First-principles data

According to HSE06@PBE, Al2AsPO8 (I-4) has a theoretical energy band gap of 6.6 eV. According to DFT-LDA, the trigonal Cd$_3$SeTe$_2$(11$\bar{2}$0) surface (P3m1, #156) (slab thickness = 6.7 Å) has a mean nearest-neighbour (NN) spacing of 2.644 angstrom, a slab thickness d between the centres of the outermost atoms of 4.958 angstrom and a minimum interatomic distance of 2.542 angstrom. According to DFT (PBEsol), the monoclinic CoNiSi$_4$(100) surface (C2/m, #12) (slab thickness = 12.3 Å) has a surface energy γ of 1.5 J/m2. According to AM05, orthorhombic Ag$_2$Al$_2$Cu (Immm, #71) has a D(E) averaged from about 0.2 eV below to about 0.2 eV above E$_F$ of 0.286 states/eV per atom. At the MACE-MPA-0 (machine-learned potential) level, ZrSnHf2Si2O12 (C2) shows an atomic volume of 21 Å^3/atom. According to HSE06@PBE, a sheet of WMo2S2Se4 (Cm) (2 layers) has a theoretical energy band gap of 1.7 eV. At the TPSS level, AgAl3 (P4/mmm) (under -1% of biaxial strain in the (001) plane) shows a D(E) averaged from about 0.4 eV below to about 0.4 eV above E$_F$ of 0.317 states/eV per atom. According to WC, the (101) surface plane of tetrataenite (FeNi) (slab thickness = 12.3 Å) (remark: doubtful: it includes the strain energy of another functional's geometry) has a surface energy γ of 2.5 J/m2.